## Al4 Ti2 Y1 in I4/mmm, (100)-oriented surface, 3.4 Å thick
r²SCAN results
work function: 4.50 eV

## In2Po5, Zn substituting for In in a sheet, 1 in 10
r2SCAN+D3(BJ) results
work function: 4.98 eV

## Ge1 S2 Si1 Y4 in I$\bar{4}$m2, (100)-oriented surface, 8.5 Å thick
r²SCAN results
work function: 3.57 eV

## Ni2 Si4 Ti3 in C2/m, (001)-oriented surface, 13.6 Å thick
v2-sregTM results
work function: 3.91 eV

## C2 N1 Zr6, (101)-oriented film, approximately 10 Å in thickness, {301}-oriented with respect to the parent tetragonal axes
v2-sregTM results
work function: 3.29 eV

## Ir1 Ni1 Sc1 Ti1 in F$\bar{4}$3m, (110)-oriented surface, 4.4 Å thick
r²SCAN results
work function: 3.64 eV

## Ag1 Pt1 Sc1 Zn1, (110)-oriented film, about 9 Å thick, with cadmium in place of the outermost silver
BEEF-vdW results
work function: 4.08 eV

## Ga1 Se1, chlorine at the selenium position (Cl$_{\mathrm{Se}}$) in a sheet, 1-in-18 replacement
HSE results
remark: doubtful: the k-mesh, or the interpolation on it, may be too coarse
work function: 3.92 eV

## La2 Pd2 Pt1 in Immm, (001)-oriented surface, 12.1 Å thick
DFT-LDA results
work function: 2.53 eV

## Ru3 Sc1 Sn2 in P$\bar{3}$m1, (10$\bar{1}$0)-oriented surface, 11.7 Å thick
r²SCAN results
work function: 3.96 eV

## ZrW2MoN2 in P4mm, (110) surface, 4.3 Å film
optPBE-vdW results
work function: 4.12 eV

## Ni2 Pd1 Sn4 in C2/m, (001)-oriented surface, 5.1 Å thick
SG4 results
work function: 4.26 eV

## Ce1 Cu2 Si2, (100)-oriented film, about 8 Å thick, with lanthanum in place of the outermost cerium
MS0 results
work function: 3.74 eV

## Ag2CuIn4 in C2/m, (001) surface, 16.2 Å film
HSE12s results
work function: 4.06 eV

## Au3 Pd4 Sn2 in C2/m, (010)-oriented surface, 4.1 Å thick
r²SCAN results
work function: 4.81 eV

## NbRuP in Pnma, (010) surface, 3.7 Å film
r²SCAN results
work function: 4.46 eV

## Nb2 Ti5 in C2/c, (001)-oriented surface, 5.4 Å thick
HSE results
remark: doubtful: the cells may differ in a second way, such as a distortion that only some of them made, so their differences needn't come from the stated change
work function: 3.52 eV

## Ag1 Ni2 Sn1 in Ama2, (100)-oriented surface, 8.8 Å thick
MS0 results
work function: 4.64 eV

## Ba1 Ga2 In2 in I4/mmm, (100)-oriented surface, 4.7 Å thick
GGA-PBEsol results
work function: 3.66 eV

## Ag1 Al1 Hf1 Pd1 in F$\bar{4}$3m, (110)-oriented surface, 13.6 Å thick
HSE results
work function: 4.21 eV

## L10 VRh, (101)-oriented surface, 8.7 Å thick
MS-B86bl results
work function: 4.64 eV

## MoCr, (010) film, about 11 Å thick ({110} on the underlying cubic axes), with Ta for the outermost Cr
GGA-PBEsol results
work function: 5.08 eV

## Ge2 Nb1 Si4 W2 in I4mm, (110)-oriented surface, 9.2 Å thick
BLYP results
work function: 3.73 eV

## Co1 Ga1 Ru1 Ta1 in F$\bar{4}$3m, (110)-oriented surface, 6.4 Å thick
r²SCAN results
remark: doubtful
work function: 4.55 eV

## As6 La1 Y5 in C2/m, (010)-oriented surface, 12.3 Å thick
GGA-PBEsol results
work function: 3.90 eV

## Au3 Ge2 in P$\bar{1}$, (100)-oriented surface, 9.8 Å thick
DFT-LDA results
work function: 4.82 eV

## Pd4 Te1 in P$\bar{4}$2$_1$c, (001)-oriented surface, 11.5 Å thick
r2SCAN+SOC results
work function: 4.70 eV

## Ga1 Mg4 Sn1 in P4/mmm, (101)-oriented surface, 3.8 Å thick
r2SCAN+D3(BJ)-ATM results
work function: 3.70 eV

## ScNi4As2 in P42/mnm, (001) surface, 3.7 Å film
r²SCAN results
work function: 4.65 eV

## In1 La2 Pd2 in P4/mbm, (100)-oriented surface, 7.8 Å thick
HSE results
work function: 2.68 eV

## Ga4 Sc1 V2 in I4/mmm, (101)-oriented surface, 16.0 Å thick
HSE results
work function: 4.69 eV

## Mg2Eu, (10-10) film, about 11 Å thick, with Ca for the outermost Eu
r²SCAN results
work function: 3.11 eV